Computed values

Q: What does r2SCAN meta-GGA give for NaBaZrTaO6 (P4/nmm)?
A: The formation energy is -3.2 eV per atom.

Q: What does r2SCAN meta-GGA give for monoclinic Cu7Na6O14 (No. 12)?
A: The volume is 12 Å³ per atom.

Q: What does r2SCAN+U give for trigonal TiMn5Ca3Sr3O18 (No. 143)?
A: The density is 5.09 g/cm³ and the energy above competing phases is 35 meV/atom.

Task: estimate the HSE06 hybrid DFT result for CaCu3O4 (Pm-3n).
Answer: volume 11 Å³ per atom

Task: estimate the r2SCAN meta-GGA result for orthorhombic Nb4Ti2Ba4O13(100) (No. 42).
Answer: surface energy 0.5 J/m²

Task: estimate the r2SCAN+U result for monoclinic Cu3BaSi4O12 (No. 12).
Answer: shear modulus 45 GPa and Young's modulus 119 GPa

Q: What does r2SCAN+rVV10 give for orthorhombic AlLi4CsAs2S (No. 72)?
A: The net magnetic moment is 0.0 μB per atom.

Q: What does r2SCAN meta-GGA give for Cr2W3O12 (Pbcn)?
A: The volume is 16 Å³ per atom.

Task: estimate the RPBE result for hexagonal ZrHfN2(10-10) (No. 194).
Answer: adsorption energy of N by RPBE -1.16 eV

Task: estimate the r2SCAN meta-GGA result for BiScO4 (P2/c).
Answer: density 6.97 g/cm³, energy above competing phases 23 meV/atom and cohesive energy 5.08 eV/atom

Measurements on AgBiO3 (R-3) find an optical gap of 0.87 eV (diffuse reflectance).
Q: What does r2SCAN meta-GGA give for cubic silver bismuthate (AgBiO3) (No. 204)?
A: The computed band gap is 0.0 eV.

Q: What does r2SCAN meta-GGA give for tetragonal Nb3Lu2N (No. 129)?
A: The formation energy is -0.6 eV per atom.

Q: What does r2SCAN meta-GGA give for orthorhombic La4GeN2 (No. 63)?
A: The volume is 23 Å³ per atom.

Q: What does r2SCAN meta-GGA give for ScMn31Si8B12 (Pm)?
A: The volume is 11 Å³ per atom.

Task: estimate the derived from HSE06, and from the study of doping limits (r2SCAN+rVV10, against HSE06's band edges) result for monoclinic GaIn4Mg10Na5Te20 (No. 4).
Answer: span between the two doping limits 0.57 eV

Q: What does r2SCAN meta-GGA give for Fe2Al3 (I4/mmm) (no spin)?
A: The bulk modulus is 172 GPa.

Task: estimate the HSE06 hybrid DFT result for Mg2Sc2O5 (R-3m).
Answer: computed band gap 6.1 eV

Q: What does r2SCAN meta-GGA give for BaSr2Nb6F20 (Cc)?
A: The shear modulus is 17 GPa and the Young's modulus is 44 GPa.

Q: What does r2SCAN meta-GGA give for trigonal Cu2Pd3Ti (No. 164)?
A: The formation energy is -0.4 eV per atom.

Q: What does HSEsol give for monoclinic Ti9Hf2SbO24 (No. 3)?
A: The net magnetic moment is 0.0 μB per atom.

Task: estimate the r2SCAN meta-GGA result for monoclinic TlBa7V16O64Se8 (No. 6).
Answer: density 4.44 g/cm³, energy above competing phases 13 meV/atom and cohesive energy 5.31 eV/atom

Task: estimate the r2SCAN+rVV10 result for Sr3Pd (P21/c).
Answer: formation energy -0.3 eV per atom

Q: What does r2SCAN meta-GGA give for a neutral Nd vacancy (V_{Nd}) in orthorhombic Os4Nd3SrSi12 (No. 44) (Nd-rich)?
A: The formation energy is 5.2 eV.

Task: estimate the r2SCAN meta-GGA result for rhombohedral Al4Ni4Co3Si14 (No. 166).
Answer: formation energy -0.3 eV per atom